DFT (r2SCAN) run on amorphous InGaZnO4 of low density (5.53 g/cm³), O atom (bonded to 1 In, 1 Ga and 1 Zn; to 1 In, 1 Ga and 2 Zn without the defect; 1.64 Å from the defect) at interstitial H (charge +1; as a hydroxyl; nearest metals Zn at 2.4 Å, Zn at 2.5 Å, Zn at 2.7 Å, In at 3.1 Å and Ga at 3.4 Å) (remark: not checked against measurements; a learned potential made the glass; includes a lasting rearrangement of the glass; without the cell's charged background, about 0.2 eV higher per unit of positive charge; with the core hole its sign may differ) finished: initial-state O 1s binding-energy shift (relative to its element's mean in the defect-free film) = 0.03 eV, initial-state O 1s binding-energy shift (relative to the same atom without the defect) = -0.36 eV